Computed values

We ran scalar-relativistic CCSD(T) on a single gas-phase pair of neutral Ru and Ag atoms (head-on impact, CM-frame energies, lowest electronic state obtained) (remark: not checked against measurements) and found that its minimum internuclear distance at a collision energy of 1 eV is 2.015 Å, its minimum internuclear distance at a collision energy of 3 eV is 1.898 Å, its minimum internuclear distance at a collision energy of 10 eV is 1.687 Å, its minimum internuclear distance at a collision energy of 30 eV is 1.441 Å, its minimum internuclear distance at a collision energy of 100 eV is 1.164 Å and its minimum internuclear distance at a collision energy of 300 eV is 0.924 Å. We ran r2SCAN+rVV10 on rescaled r2SCAN geometries on a fluorine interstitial defect (Fᵢ) in orthorhombic Ni₂Si in Pnma, #62 (ground-state configuration, F adjacent to 1 Si and 3 Ni, for HF reacting to give dissolved F and free H₂) (remark: not checked against measurements) and found that its solution energy E_sol excluding zero-point energy is 3.86 eV and its solution energy with zero-point vibrational energy (ZPVE) evaluated at the r2SCAN level is 3.80 eV. We ran DFT-r2SCAN on an In atom (with a share of the trapped electrons; neighbours O at 2.13, 2.13 and 2.14 Å; nearest metal Zn at 2.92 Å; 2.63 Å from the defect) at an O vacancy holding one H (charge -1; as H on metal; the missing O was bonded to 4 In; nearest metals In at 2.2 Å, In at 2.4 Å, In at 2.5 Å, In at 2.6 Å and In at 2.6 Å) in amorphous In-Ga-Zn-O (In:Ga:Zn = 10:1:1) (remark: not checked against measurements; a learned potential made the glass; it may ionize in a larger cell; metals trap two of the electrons, and in HSE06 such forms are almost never as stable as charge +1; without the cell's charged background, about 0.2 eV higher per unit of positive charge; with the core hole its sign may differ) and found that its initial-state In 1s core-level binding energy shift relative to the In average in the defect-free film is 0.45 eV and its initial-state ΔBE(In 1s) vs. the same atom without the defect is 0.48 eV. When the reaction Ru(EtCp)* + H2 → RuH* + EtCpH on O-bound (ethylcyclopentadienyl)ruthenium fragment from the reaction of (EtCp)2Ru with surface O-H (byproduct EtCpH) on amorphous TiO₂ having 4.1 OH per nm² (1.46 nm² of surface per supercell) is calculated with HSE06-D3(BJ)//r2SCAN+rVV10 (remark: not checked against measurements; a lower path may exist; one patch of a glass that a learned potential made; the saddle may be that of another motion), the transition-state energy relative to the separated reactants is 3.66 eV. When H2O adsorbed on a full inhibitor layer of bis(dimethylamino)dimethylsilane (bound by SiMe2(NMe2)2 + H* → SiC4H12N* + C2H7N; 3.1 per nm²) on amorphous Ta₂O₅ with 4.7×10¹⁴ OH/cm² (1.27 nm² of surface per supercell) is calculated with r2SCAN+rVV10 (remark: one patch of a glass that a learned potential made; the slab has a lower form), the nearest-neighbour distance from the molecule's O to surface Ta is 2.35 Å, the nearest-neighbour distance from the molecule's H to surface O is 2.23 Å and the Bader net charge of the adsorbate is 0.04 e. We ran LAK on r2SCAN geometries on a Zn atom (bonded to 4 O at 1.91 to 1.98 Å) in reduced-density amorphous InGaZnO₄ (ρ = 5.53 g cm⁻³) (quenched, defect-free, sample ID 6) (remark: such values missed their lab check; a learned potential made the glass; the sign means little, as η is near 1) and found that its ⁶⁷Zn quadrupolar coupling constant C_Q is 13.1 MHz. When the dipolar dissociation (DD) channel e⁻ + WOBr → Br⁻ + [WO]⁺ + e⁻ (gas phase) is calculated with B2GP-PLYP-D3(BJ)//ωB97X-D3(BJ) (remark: not checked against measurements), the thermochemical onset at 0 K is 8.53 eV. When wurtzite Al0.75Sc0.25N with Ca on 4.17% of the cation sites and Zr on 4.17% of the cation sites (stress-free, one quasi-random Al32Sc12Zr2Ca2N48 cell) is calculated with DFT-HSE06 (remark: the same calculation in r2SCAN+rVV10 missed its lab check), the kt² is 17.4 %. When the gas-phase dissociative ionization e⁻ + AlH2(OH2) → AlH2⁺ + H2O + 2 e⁻ is calculated with B2GP-PLYP-D3(BJ)//ωB97X-D3(BJ) (remark: not checked against measurements), the thermochemical onset at 0 K is 7.64 eV. When α-cristobalite SiO2(101) with 4.9 single silanols per nm², after replacing 2.5 OH per nm² by F (1.63 nm² cell) is calculated with HSE06//r2SCAN+rVV10, the vacuum-referenced valence-band maximum (VBM) of the slab is -9.49 eV and the vacuum-aligned CBM energy of the slab is -1.60 eV. When Mo((CH3)3CN)2(N(CH3)2)2 adsorbed on Si-terminated tetragonal MoSi2(112) is calculated with rev-vdW-DF2 (remark: this method missed its lab check on binding energies), the harmonic-oscillator adsorption free energy at 10 Pa, 200 °C is -1.15 eV, the harmonic-oscillator adsorption free energy at 10 Pa, 300 °C is -0.76 eV and the harmonic-oscillator adsorption free energy at 10 Pa, 400 °C is -0.38 eV. We ran CCSD(T)//PBE0-D3(BJ) on the gas-phase reaction SiCl3(OiPr) → SiCl3(OH) + propene (remark: not checked against measurements) and found that its enthalpy of activation at 298 K (one step) is 229.9 kJ/mol. We ran HSE06 on r2SCAN+rVV10 geometries on a Pca2_1 Hf₀.₅Zr₀.₅O₂ (010) slab in vacuum (3 cation layers) (polar axis along c, alternating Hf and Zr planes, clean surfaces) (remark: this method missed its lab check; it may have no barrier to the lower form; only metastable; the k-mesh can miss a band edge) and found that its E_vac − E_VBM(bulk) on the side with the higher vacuum level is 8.63 eV and its IE from the bulk valence band edge (lower-E_vac face) is 8.52 eV. We ran HSE06 ΔSCF on r2SCAN geometries on antisite oxygen on the nitrogen sublattice (O_N) in sinoite (N₂OSi₂) (charge +1, atom: N with 3 Si at 1.70 to 1.74 Å, 2.8 Å from the defect) (remark: such values missed their lab check) and found that its N 1s core-level binding energy shift from the defect-free crystal is 0.95 eV. When SiO₂ etching by aqueous HF₂⁻ plus NH₄⁺ (cluster Si(OSiH₃)₃-OH, Si-O bond broken) (3 more waters included explicitly, 1 mol dm⁻³ etchant with its components already associated, proceeds associatively) is calculated with r2SCAN-D4/SMD//B3LYP-D4 (remark: this method missed its lab check), the Gibbs free energy of activation ΔG‡ at 25 °C for the greatest climb from the reactants or any previously reached minimum is 47.7 kJ/mol and the common logarithm of the transition-state theory (TST) rate per bond per second with 1 molar pre-associated etchant at 25 °C is 4.4. When the gas-phase reaction Ru(C2H5)Cp(CO)2 + HOSiH2OSiH2OH → Ru(OSiH2OSiH2OH)Cp(CO)2 + C2H6 (second reactant: a molecular model of a pair of neighbouring silanols; surface modeled: silica) is calculated with PW6B95-D3(BJ)//ωB97X-D3(BJ) (remark: not checked against measurements; a proton relay through the neighboring OH wasn't searched, and can be far lower; a lower saddle may exist), the singlet TS enthalpy at 298 K with respect to the isolated reactants (step 1 of 2) is 116.8 kJ/mol. When the reaction MoO2Cl2 → MoO2Cl* + Cl* at a full inhibitor layer of N,N-dimethylaniline (bound by PhNMe2 → C8H10N* + ½ H2; 2.0 per nm²) on bare Mo(110) (1.54 nm² cell, gas at 10 Pa) is calculated with transition-state theory on optB88-vdW//r2SCAN+rVV10 (remark: not checked against measurements; a higher saddle may lie on the way; from a constrained structure, not a true saddle; with estimated vibrations), the decadic logarithm of the rate coefficient in s⁻¹ for reaction out of the adsorbed state at 400 °C is 4.2. When the band of the Ge-H stretch of GeH bonded to three Ge (4 modes per cell) on Ge(100)-(2×1), with one OH and one H on each dimer, and every OH on the same side of the row (1.3 nm² cell) is calculated with rev-vdW-DF2, the mean internuclear distance r of the bonds taking part in the stretch is 1.555 Å. We ran HSE06 ΔSCF on r2SCAN+rVV10 geometries on an O atom (bonded to 2 Si of the surface) of reacted N2O (split into N2 (with no bond to the surface) and O (on Si)) on OH/H-terminated Si(100)-(2×1) (one of each per dimer, all OH on the same side of the dimer row) (surface coverage 0.85 nm⁻²) (remark: other products may be lower) and found that its O 1s XPS peak position on a binding-energy scale zeroed at the adsorbate-free surface's vacuum level and calibrated with one measured line is 535.71 eV. When the gas-phase dissociative ionization e⁻ + TiF4(thf) → TiF4⁺ + THF + 2 e⁻ (thf: tetrahydrofuran) is calculated with PBE0-D3(BJ)//ωB97X-D3(BJ) (remark: not checked against measurements), the thermochemical onset at 0 K is 14.98 eV. We ran rev-vdW-DF2 on the reaction CH3Cl* → CH3* + Cl* on N/Ti-terminated TiN(100) (remark: a structure isn't fully relaxed) and found that its carbon-chlorine distance in the activated complex (bond being broken) is 2.53 Å, its imaginary frequency of the transition state (magnitude, rigid slab) is 232 cm-1, its q_Bader(ads) at the TS is -0.64 e and its ZPE difference between transition state and initial state is -0.15 eV. We ran RPBE on r2SCAN geometries on the Al recoil in hexagonal AlN in P6₃mc, #186 (wurtzite structure, bonded to 4 N, 192-atom cell at 0 K, kicked along [-0.7 1 -0.3 0.12], 50° from pointing at a bonded neighbour, on a line that passes 0.8 Å from the Al atom 3.0 Å ahead, one trajectory after a recoil of 39.1 eV) (remark: not checked against measurements) and found that its trajectory's peak potential energy above that of the defect-free crystal is 28.24 eV. We ran rev-vdW-DF2 on SiHF adsorbed on Si-terminated CoSi2(111) and found that its net QTAIM charge on the adsorbate is 0.12 e, its change in work function due to adsorption of one adsorbate per 1.12 nm² is 0.05 eV and its highest harmonic wavenumber of the adsorbate is 2145 cm-1. We ran DFT-r2SCAN on wurtzite GaN with 6.25% Zn and 2.08% Mo on the cation sublattice (zero pressure, one Ga₄₄Zn₃MoN₄₈ SQS) (remark: not checked against measurements) and found that its a lattice parameter is 3.195 Å and its c lattice parameter is 5.195 Å. When gaseous Hf(MeCp)(NMe2)3 (name: tris(dimethylamido)(methylcyclopentadienyl)hafnium) is calculated with ωB97M-V without VV10//ωB97X-D3(BJ) (remark: not checked against measurements), the rotationally averaged electronic polarisability in the static limit is 31.1 Å^3. We ran LAK on r2SCAN geometries on a Zn atom (bonded to 4 O; 2.48 Å from the defect) at interstitial H (charge -1; as a hydroxyl; nearest metals Zn at 2.4 Å, Zn at 2.5 Å, In at 2.6 Å, In at 2.8 Å and In at 3.0 Å) in amorphous In-Ga-Zn oxide (In:Ga:Zn = 2:1:1) (remark: such values missed their lab check; a learned potential made the glass; metals trap two of the electrons, and in HSE06 such forms are almost never as stable as charge +1; the sign means little, as η is near 1) and found that its ⁶⁷Zn quadrupolar coupling constant C_Q is -15.6 MHz. When the reaction O-H* + Si(nPr)Cl3 → O-Si(nPr)Cl2* + HCl (Si(nPr)Cl3 = trichloro(propyl)silane) on amorphous Al₂O₃ with 7.2×10¹⁴ OH/cm² (1.11 nm² of surface per supercell) is calculated with rev-vdW-DF2//r2SCAN+rVV10 (remark: r2SCAN+rVV10 missed its lab check on barriers; includes a surface proton's move; one patch of a glass that a learned potential made; other bonds change too; the slab has a lower form), the reaction barrier from the adsorbed state is 0.14 eV. When the gas-phase reaction Si(CH3)3(N(CH3)2) + Si(O)(OSiH3)3 → Si(CH3)3(N(CH2)(CH3)) + Si(OH)(OSiH3)3 (second reactant: a molecular model of a non-bridging oxygen, which is an Si-O radical; surface modeled: silica) is calculated with ωB97X-D3(BJ), the reacting C-H bond length in reactant 1 is 1.10 Å, the Mayer bond order of the first reactant's reacting carbon–hydrogen bond is 0.96 and the q_Hirshfeld(C) at the reaction site in the first reactant is -0.07 e. We ran PBE0-D3(BJ)//ωB97X-D3(BJ) on the gas-phase dissociative electron attachment e⁻ + Ta(O)H(OiPr)2 → Ta(O)H(OiPr)⁻ + OiPr (remark: not checked against measurements) and found that its thermochemical onset at 0 K is 4.33 eV. When gaseous C8H20GeN2O2 (SMILES CN(C)CC[O][Ge][O]CCN(C)C) (from the crystal with space group P212121, 8 formula units per primitive cell) is calculated with rev-vdW-DF2, the dipole moment magnitude is 0.04 D and the mean bond length ⟨d(Ge–O)⟩ is 1.904 Å. We ran PBEsol on r2SCAN+rVV10 geometries on In dopant on the Al sublattice at the (10-10)-plane 180° domain wall in wurtzite AlN (zigzag IDB* wall, defect charge q = 0, A_wall = 185 Å² per defect) (remark: not checked against measurements) and found that its binding energy of the defect to the domain wall, positive for attraction is 0.006 eV and its absolute energy difference between the two domains is 0.000 eV. We ran transition-state theory on HSE06-D3(BJ)//r2SCAN+rVV10 on the reaction C6H6N* + H* → aniline at a full inhibitor layer of aniline (bound by aniline + OH* → C6H6N* + H2O; 4.2 per nm²) on Cu₂O(100) model of the Cu native oxide, with 5.6 bridging OH sites per nm² (1.43 nm² of surface per supercell) (remark: r2SCAN+rVV10 missed its lab check on layers' densities and losses) and found that its −kB d ln k_des/d(1/T) of the gaseous product at 250 °C is 1.98 eV and its log10(k_des/s⁻¹) of the gaseous product at 250 °C is -0.6.